First-principles data

crystal, space group, case, measured, method, remark, result
N4Ta3W(100) surface, "Imm2, #44", 4.4 Å film, -, r²SCAN, -, workfunction 4.2 eV
ordered Cd0.5Zn0.5S(11-20) surface, "R3m, #160", 3.9 Å film, -, HSE, -, calculated minimum direct energy gap 3.485 eV
palladium, "Fm-3m, #225", -, -, rev-vdW-DF2, doubtful, average DOS within approximately ±0.4 eV of the Fermi level 1.556 states/eV per atom
SSeTi, "R3m, #160", "two-dimensional (2D) nanosheet, 1 layer", -, PBE+D3(BJ), -, cleavage energy Ecl 0.5 J/m2
As3GaIn2(100) surface, "I-4m2, #119", 6.3 Å film, -, GGA-PBE, doubtful: it includes the strain energy of another functional's geometry, surface energy per unit area 0.5 J/m2
CdMgO6Zn4, "R3, #146", -, -, SevenNet-0 (machine-learned potential), -, bulk modulus B0 122 GPa
ordered Sc0.5Al0.5N, "P4/mmm, #123", "neutral missing scandium atom (v_Sc), 32-atom cell, from the pure elements", -, MACE-MPA-0+D3(BJ) (machine-learned potential), -, defect formation energy 8.6 eV
orthorhombic palladium monosilicide(010) surface, -, 13.8 Å film, -, GGA-PBEsol, -, nearest-neighbor distance averaged over all atoms 2.401 Å; distance between the top and bottom atomic planes of the slab 11.86 Å; separation of the closest pair of atoms 2.347 Å
carbon, "Fd-3m, #227", -, "bulk modulus = 442 GPa (diamond, isothermal)", LDA, -, bulk modulus B0 466 GPa
Ge2PbSi, "P-4m2, #115", -, -, optB88-vdW, -, average DOS within approximately ±0.4 eV of the Fermi level 0.126 states/eV per atom
ordered Mg0.25Cd0.75O, "Amm2, #38", -, -, HSE, -, calculated VBM–CBM gap 1.7 eV
ordered Hf0.5Zr0.5O2, "P-4m2, #115", "neutral missing zirconium atom (v_Zr), 24-atom cell", -, GGA-PBE, -, total spin magnetic moment of the cell 4 μB; largest on-site spin moment 0.651 μB
HfO8Si2Zr, "I-4, #82", "neutral missing silicon atom (v_Si) (site 2 of 2), 60-atom cell, from the pure elements", -, PW91, doubtful: it includes the strain energy of another functional's geometry, defect formation energy 13.2 eV
lithium iodide(110) surface, "Fm-3m, #225", 4.2 Å film, LiI (Fm-3m): ionisation energy = 7.3 eV (photoemission threshold), RPBE, -, valence band maximum below the vacuum level 6.0 eV
MgO4Sn3, "I4mm, #107", "two-dimensional (2D) nanosheet, 2 layers", -, HSE06@PBE, -, calculated VBM–CBM gap 2.2 eV
AlN3ScY(100) surface, "C2/m, #12", 4.8 Å film, -, GGA-PBE, -, workfunction 3.3 eV